Calculated properties

amorphous InGaZnO4, O atom (neighbours Ga at 1.92 Å (which has 5 O), Zn at 1.98 Å (5 O), Zn at 2.02 Å (4 O), In at 2.24 Å (6 O)), defect-free, quenched sample 7, rearranged to a lower form, 1 eV broadening, energy scale calibrated to ZnO's measured peak by r2SCAN with a full core hole (remark: such values missed their lab check; a learned potential made the glass) → O K-edge absorption onset at a cross section of 0.25 Mb 532.12 eV, centre of gravity of the oxygen K-edge X-ray absorption spectrum over 528–548 eV 538.80 eV, O K-edge XANES peak energy (peak 1 of 3) 534.7 eV, energy position of oxygen K-edge XANES peak 2 of 3 538.5 eV, O K-edge absorption peak energy (3rd of 3 peaks) 541.3 eV
a-SiO2 (4.1 OH/nm²), reaction W(CO)6 → W(CO)5* + CO, at a gas pressure of 10 Pa, in a 1.45 nm² simulation cell by transition-state theory on r2SCAN+rVV10 (remark: this method missed its lab check on sticking probabilities; one patch of a glass that a learned potential made; the slab has a lower form) → log10 of the net rate per site in s⁻¹ at 150 °C, ignoring competing reactions -8.3, log10 of the net rate per site in s⁻¹ at 250 °C, ignoring competing reactions -6.9, log10 of the net rate per site in s⁻¹ at 350 °C, ignoring competing reactions -5.8, log10 of the net rate per site in s⁻¹ at 450 °C, ignoring competing reactions -5.1